Computed values

Sc2Mg2Ag2CdTl (P-4m2) / DFT-r2SCAN / unscreened plasma frequency 4.49 eV / rms Fermi velocity ⟨v_F²⟩^(1/2) 7.01 ×10⁵ m/s / ρ0λ product 18.0 ×10⁻¹⁶ Ω m² / minimum unscreened plasma frequency 4.27 eV / maximum Drude plasma frequency 4.59 eV / ρλ product along the best axis 17.0 ×10⁻¹⁶ Ω m²
Zr4Te5Se (C2/m) / r²SCAN+rVV10 / unscreened plasma frequency 2.48 eV / rms Fermi velocity ⟨v_F²⟩^(1/2) 4.50 ×10⁵ m/s / ρ0λ product 38.3 ×10⁻¹⁶ Ω m² / minimum unscreened plasma frequency 1.02 eV / maximum Drude plasma frequency 3.65 eV / ρλ product along the best axis 18.8 ×10⁻¹⁶ Ω m²
Ba4IrIn (C2/c) / DFT-r2SCAN / unscreened plasma frequency 1.82 eV / rms Fermi velocity ⟨v_F²⟩^(1/2) 3.27 ×10⁵ m/s / ρ0λ product 54.6 ×10⁻¹⁶ Ω m² / minimum unscreened plasma frequency 1.33 eV / maximum Drude plasma frequency 2.46 eV / ρλ product along the best axis 35.9 ×10⁻¹⁶ Ω m²
Y2Ni3PtP4 (P-4m2) / DFT-r2SCAN / unscreened plasma frequency 3.93 eV / rms Fermi velocity ⟨v_F²⟩^(1/2) 5.07 ×10⁵ m/s / ρ0λ product 17.3 ×10⁻¹⁶ Ω m² / minimum unscreened plasma frequency 3.16 eV / maximum Drude plasma frequency 4.26 eV / ρλ product along the best axis 14.1 ×10⁻¹⁶ Ω m²
TiV5W4 (P4/mmm) / DFT-r2SCAN / unscreened plasma frequency 5.50 eV / rms Fermi velocity ⟨v_F²⟩^(1/2) 4.16 ×10⁵ m/s / ρ0λ product 7.48 ×10⁻¹⁶ Ω m² / minimum unscreened plasma frequency 3.74 eV / maximum Drude plasma frequency 6.19 eV / ρλ product along the best axis 5.86 ×10⁻¹⁶ Ω m²
HfNiIrIn (F-43m) / DFT-r2SCAN / unscreened plasma frequency 1.75 eV / rms Fermi velocity ⟨v_F²⟩^(1/2) 2.39 ×10⁵ m/s / ρ0λ product 46.4 ×10⁻¹⁶ Ω m²
Rh5SnP (P4/mmm) / DFT-r2SCAN / unscreened plasma frequency 4.23 eV / rms Fermi velocity ⟨v_F²⟩^(1/2) 3.75 ×10⁵ m/s / ρ0λ product 11.3 ×10⁻¹⁶ Ω m² / minimum unscreened plasma frequency 4.10 eV / maximum Drude plasma frequency 4.29 eV / ρλ product along the best axis 10.8 ×10⁻¹⁶ Ω m²
Cu3ScTe4 (P-43m) / r²SCAN+rVV10 / unscreened plasma frequency 3.59 eV / rms Fermi velocity ⟨v_F²⟩^(1/2) 3.77 ×10⁵ m/s / ρ0λ product 15.6 ×10⁻¹⁶ Ω m²
Sc6PdPt5 (Cmmm) / DFT-r2SCAN / unscreened plasma frequency 6.21 eV / rms Fermi velocity ⟨v_F²⟩^(1/2) 6.91 ×10⁵ m/s / ρ0λ product 9.04 ×10⁻¹⁶ Ω m² / minimum unscreened plasma frequency 6.09 eV / maximum Drude plasma frequency 6.36 eV / ρλ product along the best axis 8.73 ×10⁻¹⁶ Ω m²
Sc2HfNi (Cmcm) / DFT-r2SCAN / unscreened plasma frequency 2.52 eV / rms Fermi velocity ⟨v_F²⟩^(1/2) 2.15 ×10⁵ m/s / ρ0λ product 17.8 ×10⁻¹⁶ Ω m² / minimum unscreened plasma frequency 1.94 eV / maximum Drude plasma frequency 3.29 eV / ρλ product along the best axis 11.9 ×10⁻¹⁶ Ω m²
LaAu6Al3 (P1) / DFT-r2SCAN / unscreened plasma frequency 3.91 eV / rms Fermi velocity ⟨v_F²⟩^(1/2) 6.17 ×10⁵ m/s / ρ0λ product 21.1 ×10⁻¹⁶ Ω m² / minimum unscreened plasma frequency 3.24 eV / maximum Drude plasma frequency 4.41 eV / ρλ product along the best axis 16.4 ×10⁻¹⁶ Ω m²
CoPt3 (P-6m2) / DFT-r2SCAN / unscreened plasma frequency 7.08 eV / rms Fermi velocity ⟨v_F²⟩^(1/2) 5.24 ×10⁵ m/s / ρ0λ product 6.31 ×10⁻¹⁶ Ω m² / minimum unscreened plasma frequency 5.31 eV / maximum Drude plasma frequency 7.81 eV / ρλ product along the best axis 5.33 ×10⁻¹⁶ Ω m²